DFT results

With DFT (r2SCAN), we obtain for Ar trapped at a vacancy in Ti [P63/mmc] (Ar next to 12 Ti) (remark: not checked against measurements) an interstitial Ar–vacancy binding energy without zero-point correction (positive = attractive) of 2.56 eV and a binding energy Eb between the vacancy and the Ar interstitial (zero-point vibrations included, positive if binding is favourable) of 2.59 eV.